First-principles data

Calculations on orthorhombic Sc2BiF9 (space group Cmmm) (at the lattice parameters of YSc2F9) with PBEsol yield a ⟨dNN⟩ of 2.007 Å and an average nearest-neighbor distance at the 6-coordinate Bi site of 2.179 Å.
Calculations on orthorhombic Zn2AuMn3 (space group Cmmm) (+1.6% strain along [001], no Poisson relaxation) with PBEsol yield a ⟨dNN⟩ of 2.675 Å, a shortest center-to-vertex distance in the Au coordination polyhedron of 2.699 Å and a longest Au bond length in the first coordination shell of 2.737 Å.
Calculations on tetragonal Lu2MgO4 (space group I4/mmm) with PBE (remark: doubtful) yield a ⟨dNN⟩ of 1.995 Å.
Calculations on cubic SnSi7 (space group P-43m) (at the lattice parameters of GeSi7) with PBE yield a ⟨dNN⟩ of 2.364 Å and an average nearest-neighbor distance at the 4-coordinate Sn site of 2.500 Å.
With LDA, we obtain for antiferrodistortive europium titanate ((001) plane strained biaxially by +2.4%, remaining dimensions unchanged) a ⟨dNN⟩ of 2.070 Å, a shortest center-to-vertex distance in the O coordination polyhedron of 1.945 Å and a longest O bond length in the first coordination shell of 1.977 Å.
With PBEsol, we obtain for cubic perovskite lead metastannate (space group Pm-3m) a ⟨dNN⟩ of 2.206 Å, a unit-cell parameter a of 4.075 Å and an average nearest-neighbor distance at the 6-coordinate Sn site of 2.038 Å.
Calculations on In2Ga2P3As (space group R3m) (+3% uniaxial strain along [0001], other dimensions held) with r2SCAN yield a ⟨dNN⟩ of 2.472 Å, a shortest center-to-vertex distance in the In coordination polyhedron of 2.531 Å and a longest In bond length in the first coordination shell of 2.675 Å.
With PBEsol, we obtain for orthorhombic Ag5PS4Cl2 (space group Amm2) (+3% strain along [001], no Poisson relaxation) a ⟨dNN⟩ of 2.329 Å, a shortest center-to-vertex distance in the Ag coordination polyhedron of 2.464 Å and a longest Ag bond length in the first coordination shell of 2.625 Å.